[r2SCAN+rVV10] Mn5CP2 (Pmna, orthorhombic): magnetic moment = 0.13 Bohr magnetons per atom
[r2SCAN] TaMoMn2Fe2Al2 (R-3m, rhombohedral): magnetic moment = 0.00 Bohr magnetons per atom
[r2SCAN] RuSi2O6 (P42/mnm, tetragonal): magnetic moment = 0.00 Bohr magnetons per atom
[r2SCAN+U] SrV2O5 (Cccm, orthorhombic): magnetic moment = 0.25 Bohr magnetons per atom
[r2SCAN] Ni3Cu3Te (C2/m, monoclinic) (remark: the magnetic order is undecided): magnetic moment = 0.05 Bohr magnetons per atom
[r2SCAN+U] Li5Ni2Sc2RuO10 (C2, monoclinic): magnetic moment = 0.00 Bohr magnetons per atom
[r2SCAN] Co2PtCu2 (Cmmm, orthorhombic) (remark: the magnetic order is undecided): magnetic moment = 0.00 Bohr magnetons per atom
[r2SCAN+rVV10] BiSbSe4 (C2/m, monoclinic): magnetic moment = 0.00 Bohr magnetons per atom
[r2SCAN] BaCdAlF7 (P21/c, monoclinic): magnetic moment = 0.00 Bohr magnetons per atom
[r2SCAN+rVV10] AgHgGa3Sb4 (P-43m, cubic): magnetic moment = 0.00 Bohr magnetons per atom
[HSE06] CaNiScO4 (P21/c, monoclinic): magnetic moment = 0.00 Bohr magnetons per atom
[r2SCAN] Ca4Ga5As (R-3m, rhombohedral): magnetic moment = 0.00 Bohr magnetons per atom